{"compound": "3C-SiC", "space_group": "F-43m", "system": "Nb on C's site, charge +1, Nb relaxed off the site", "method": "HSE", "remark": "from a small supercell, whose images affect the defect strongly", "Nb–Si distance for the 3 nearest Si atoms among the neighbors of Nb and of its initial site [Å]": 2.28, "longitudinal force constant between Nb and each of the 3 nearest Si atoms neighboring it or its starting site [eV/Å²]": 18.3, "Nb–C distance for the 3 nearest C atoms among the neighbors of Nb and of its initial site [Å]": 2.36, "longitudinal force constant between Nb and each of the 3 nearest C atoms neighboring it or its starting site [eV/Å²]": 5.8, "distance r(Nb–Si) to the 4th nearest Si (counting atoms neighbouring Nb or its site before relaxation) [Å]": 2.70, "Nb–Si bond-stretching force constant (4th closest Si atom among the neighbours of Nb and of its original site) [eV/Å²]": 5.2}